Calculated properties

C15 Laves phase BaPd2, Cu-on-Pd substitution (Cu(Pd)), 1-in-16 replacement by r²SCAN -> lattice constant a 8.006 Å, mean distance from the doped site to its 6 nearest neighbours 2.744 Å, change in volume per atom -0.503 %
ordered InTe0.5Se0.5, Br-on-Te substitution (Br(Te)) in a sheet, 1-in-9 replacement by PBEsol -> lattice constant a 4.152 Å, height between the outermost atoms 5.520 Å, mean distance from the doped site to its 3 nearest neighbours 2.826 Å, change in area per atom 0.226 %
SiC (Pmm2, no. 25), at a (010) biaxial strain of +2.4% by PBE -> lattice constant a 2.970 Å, lattice constant b 6.683 Å, lattice constant c 4.484 Å
ordered SnS1.5Se0.5 (Imm2, no. 44), P-on-Se substitution (P(Se)), 1-in-4 replacement by PBE -> lattice constant a 7.333 Å, lattice constant b 7.658 Å, lattice constant c 10.75 Å, mean distance from the doped site to its 3 nearest neighbours 2.622 Å, change in volume per atom -0.861 %
ordered Mg0.75Cd0.125Zn0.125O (P4/mmm, no. 123), As-on-O substitution (As(O)) (next to 6 Mg), 1-in-16 replacement by PBEsol -> lattice constant a 4.203 Å, lattice constant c 10.53 Å, mean distance from the doped site to its 6 nearest neighbours 2.748 Å, change in volume per atom 15.83 %
Ga3Al3As5Sb (P3m1, no. 156), Ge-on-Ga substitution (Ge(Ga)) (site 3 of 3), doped with 11.1% germanium by PBE -> lattice constant a 4.121 Å, lattice constant c 20.36 Å, mean distance from the doped site to its 4 nearest neighbours 2.604 Å, change in volume per atom 0.561 %
zinc-blende AlAs (F-43m) by PBEsol -> lattice constant a 5.675 Å, density 3.704 g/cm³, mean distance to the nearest neighbour 2.457 Å, mean distance from As to its 4 nearest neighbours 2.457 Å; vs experiment: a = 5.66 Å (zincblende, 291 K), density 3.76 g/cm³ (cubic, 300 K)
Ga2SbBi (I-42d), Te substituting for Bi, 1 in 8 by PBE -> lattice constant a 6.368 Å, lattice constant c 12.59 Å, mean distance from the doped site to its 4 nearest neighbours 2.830 Å, change in volume per atom 0.667 %